Computed values

HSE06 gives V_C close to the interface between nitrided SiO₂ and the polar faces of 4H-SiC (3.2 Å into the 4H-SiC from interface 2, the C face, (000-1), of 4H-SiC against nitrided SiO2, at a site bonded to 4 Si) (remark: one site in one model; includes a wider rearrangement of the stack; the carrier is trapped on other atoms nearby; involves a charge that breaks a bond of the interface's own; not converged with the cell's size; this method missed its lab check; includes rebonding) an E_vert(+2 → +1) − E_V in 4H-SiC of 2.41 eV, an energy gained by relaxing the defect in charge state +1 from the geometry of charge state +2 of 1.24 eV and a mass-weighted distortion ΔQ (+2/+1) of 13.9 amu^½ Å.